Q: What does r²SCAN+SOC give for a neutral In-on-Ir antisite in Mg3Ir2RhIn3 [P-62m] (27-atom cell, from the pure elements) (remark: doubtful: it includes the strain energy of another functional's geometry)?
A: The E$_{form}$ is 0.6 eV.

Q: What does BEEF-vdW give for the neutral Si vacancy (site 2 of 2) in LaRu$_{2}$Si$_{2}$Sr [P4mm] (24-atom supercell, elemental reference states)?
A: The E$_{form}$ is 3.3 eV.

Q: What does OFR2 give for a neutral Co vacancy in ScIrCoB2 [I-4m2] (25-atom cell, from the pure elements) (remark: doubtful: it includes the strain energy of another functional's geometry)?
A: The E$_{form}$ is 2.1 eV.

Task: estimate the r²SCAN result for the neutral C vacancy (site 4 of 6) in C$_{2}$SiV [P3m1] (48-atom supercell, elemental reference states).
Answer: E$_{form}$ 2.6 eV

Q: What does GGA-PBEsol give for the neutral Nb vacancy in Br$_{2}$Cs$_{2}$I$_{4}$Nb [I4/mmm] (36-atom supercell, elemental reference states)?
A: The E$_{form}$ is 3.8 eV.

Task: estimate the HSE result for a neutral native N interstitial in MgNZr$_{3}$ [Cmcm] (30-atom supercell, elemental reference states) (remark: doubtful: it includes the strain energy of another functional's geometry).
Answer: E$_{form}$ -2.8 eV

Task: estimate the r²SCAN+rVV10 result for a neutral As-on-P antisite (next to 4 In) in In5GaP2As4 [P3m1] (36-atom cell, from the pure elements).
Answer: E$_{form}$ 0.0 eV

Q: What does AM05 give for the neutral Mg vacancy (10-fold site) in LaMg$_{9}$Sc$_{2}$ [C2/m] (36-atom supercell, elemental reference states) (remark: doubtful: it includes the strain energy of another functional's geometry)?
A: The E$_{form}$ is 1.1 eV.

Task: estimate the r²SCAN result for the neutral Ca vacancy in Ba$_{3}$Ca [Fm-3m] (supercell of 32 atoms, under barium-rich conditions) (remark: doubtful: it includes the strain energy of another functional's geometry).
Answer: E$_{form}$ 1.0 eV

Q: What does PET-MAD-S 1.6 (machine-learned potential) give for the neutral Cd vacancy (site 2 of 2) in Cd$_{2}$Hg$_{2}$PbSe$_{5}$ [P1] (30-atom supercell, elemental reference states)?
A: The E$_{form}$ is 2.5 eV.

Q: What does GGA-PBEsol give for a neutral O vacancy (site 4 of 7) in Mg2Zn5O7 [Cm] (28-atom cell, from the pure elements)?
A: The E$_{form}$ is 4.2 eV.

Q: What does SevenNet-0 (machine-learned potential) give for neutral Li in an interstitial position in H$_{4}$Na$_{2}$Ni [I4/mmm] (35-atom supercell, elemental reference states)?
A: The E$_{form}$ is 0.1 eV.

Q: What does MACE-MPA-0 (machine-learned potential) give for neutral C in an interstitial position in CuIrMg$_{4}$ [P4/mmm] (24-atom supercell, elemental reference states)?
A: The E$_{form}$ is 1.6 eV.

Task: estimate the rVV10 result for a neutral Mo-on-Te antisite defect (site 1 of 4) in Mo$_{3}$Te$_{8}$Ti [Cm] (24-atom supercell, elemental reference states).
Answer: E$_{form}$ 3.4 eV

Task: estimate the r²SCAN result for the neutral Nb vacancy (next to 4 As and 2 P) in As$_{3}$Nb$_{5}$P$_{5}$Ta$_{3}$ [Cm] (32-atom supercell, elemental reference states).
Answer: E$_{form}$ 3.9 eV

Task: estimate the GGA-PBEsol result for a neutral Sb-on-Sc antisite defect in O$_{6}$SbScZn$_{2}$ [R3] (40-atom supercell, elemental reference states).
Answer: E$_{form}$ 7.0 eV